HSE gives magnesium-site gallium next to magnesium-site gallium in rock-salt MgO (charge -1, spin 1/2, about C2h symmetry, nucleus: Mg with 6 O at 2.07 to 2.12 Å, 4.23 Å from the atom with the most spin, mean of 2 alike) (remark: this charge is never the stable one; the isotropic part lacks core polarization) a principal value of A(²⁵Mg) with the lowest magnitude of -2.28 MHz, a ²⁵Mg HFC principal component Aii (middle in magnitude) of -2.29 MHz and a largest-magnitude principal value of the ²⁵Mg hyperfine tensor of -2.86 MHz.